Simulation summary

Ti₂Zr₂CN₃ (space group No. 160) (-1.2% uniaxial strain along [0001]) was studied in PBEsol, where its calculated band gap equals 0.00 eV.
YBaAs (space group No. 139) was studied in HSE06, where its calculated band gap equals 0.00 eV.
Ru₇Ni₂ (space group No. 71) was studied in PBEsol, where its calculated band gap equals 0.00 eV.
Al₈NiCoRh₆ (space group No. 139) was studied in r2SCAN, where its calculated band gap equals 0.00 eV.
CoFe₅MnGe (space group No. 8) was studied in r2SCAN, where its calculated band gap equals 0.00 eV.
Ga₅N₂P₂As (space group No. 44) (+1% uniaxial strain along [010]) was studied in r2SCAN, where its calculated band gap equals 0.86 eV.
InAlS2 (space group Cm) (on the lattice of InAlSe2) was studied in HSE06, where its calculated band gap equals 2.07 eV.
Within HSE06, Al₂NaAgTe₄ (space group No. 82) is found to have a calculated band gap of 2.39 eV.
Within r2SCAN, AlZn₃ScO₆ (space group No. 160) (-2.25% biaxial strain in the (11-20) plane, other dimensions held) is found to have a calculated band gap of 2.72 eV.
Within OFR2, Al₄CoIr₅ (space group No. 123) is found to have a calculated band gap of 0.00 eV.
Within HISS, antimony pentachloride (space group No. 14) (at 2 GPa) is found to have a calculated band gap of 3.56 eV.
Within PBE0, C4Se6 (space group P21/c) (at 2 GPa) is found to have a calculated band gap of 2.34 eV.